A Si atom (in C3H8ClOSi; bonded to O, C and Cl, and to O of the surface) of the adsorbed product of the step O-Si(nPr)Cl2* + H2O → O-Si(nPr)Cl(OH)* + HCl (earlier: Si(nPr)Cl3 binds at O-H and loses Cl as HCl) on α-cristobalite SiO2(101) surface with 4.9 single silanol groups per nm² (coverage 0.61 per nm²) was studied in r2SCAN+rVV10 (remark: the product may have lower forms), where its Si-O bond distance equals 1.64 angstrom, its Si-C bond distance equals 1.84 angstrom, its Si-Cl bond distance equals 2.06 angstrom, its distance from adsorbate Si to the bonded surface O atom equals 1.62 angstrom and its vertical position with respect to the top non-H surface atom prior to adsorption equals 1.2 angstrom.